Computed values

Calculations on the reaction O-Zr(NEtMe)3* + H2S → O-Zr(NEtMe)2(SH)* + HNEtMe (co-reactant's ligand exchange; following O-H* + Zr(NEtMe)4 → O-Zr(NEtMe)3* + HNEtMe; the grafted Zr is bonded to one O and one OH of the surface) on α-cristobalite SiO2(101) with 4.9 single silanols per nm² (1.63 nm² cell) with HSE06-D3(BJ)//r2SCAN+rVV10 (remark: not checked against measurements) yield an adsorption energy E_ads of the reactant (negative = exothermic) of -0.51 eV, a reaction energy after byproduct desorption, relative to the separated reactants of -0.29 eV, a ΔE from infinitely separated reactants to infinitely separated products for the best of the sites tested of -0.58 eV, a reaction energy from isolated reactants to adsorbed products (before desorption) of -1.16 eV and an energy change on desorption of the product molecule (adsorbed → gas) of 0.86 eV.